{"compound": "Zr4O", "space_group": "Cmce", "system": "(001) face", "method": "DFT (r2SCAN)", "surface formation energy [J m-2]": 1.83}
{"compound": "Ba(O2)F", "space_group": "Cmme", "method": "DFT (r2SCAN)", "V/N [A^3/atom]": 16.0}
{"compound": "Ba3PbTe4", "space_group": "Pm-3m", "method": "HSE06 with spin-orbit coupling", "ΔEg (smallest vertical gap minus band gap, HSE06 with SOC) [eV]": 0.40, "SOC-induced band gap narrowing (HSE06) [eV]": 1.35}
{"compound": "TiRu2", "space_group": "P63/mmc", "method": "DFT (r2SCAN)", "V/N [A^3/atom]": 15.1}
{"compound": "Zr3O", "space_group": "Cmmm", "system": "(100) surface", "method": "DFT (r2SCAN)", "surface formation energy [J m-2]": 1.86}
{"compound": "Li7CdMn6S7Br7", "space_group": "R3", "method": "r²SCAN+U+rVV10", "magnetization M [μB/atom]": 0.00}
{"compound": "Mn2NiCuSb2", "space_group": "F-43m", "method": "DFT (r2SCAN)", "heat of formation [eV/atom]": -0.27}
{"compound": "AgCu2PO4", "space_group": "P-1", "method": "r²SCAN+rVV10", "remark": "the magnetic order is undecided", "largest site-resolved magnetic moment [μ_B]": 0.67, "μ_0M_s [T]": 0.00, "magnitude of the spin polarization at the Fermi level [%]": 2, "energy by which FM order is favored over the best competing order [meV per magnetic atom]": 4}